Computed values

ZrNiSi<sub>4</sub> [R-3m] / r²SCAN (remark: doubtful: it includes the strain energy of another functional's geometry) / formation enthalpy -0.40 eV per atom
Pb<sub>3</sub>FeTa<sub>2</sub>O<sub>9</sub> [Cm] / PBE+U / formation enthalpy -2.40 eV per atom
TiMo [Pmm2] / r²SCAN / formation enthalpy -0.08 eV per atom
ordered Sn<sub>0.25</sub>Ge<sub>0.75</sub>Se<sub>0.75</sub>Te<sub>0.25</sub> [Pm] / rev-vdW-DF2 / formation enthalpy -0.22 eV per atom